SnGeSi2O8 (space group P2/m), -2.4% biaxial strain in the (001) plane | PBE | longest Ge bond length in the first coordination shell 1.949 Å | ε_zz (z normal to the (001) plane) 2.546 %
PbZrO3 (space group P4mm), +1.5% biaxial strain in the (100) plane, other dimensions held | PBE | energy relative to the unstrained structure 4.509 meV per atom | mean in-plane stress (negative in compression) 3.395 GPa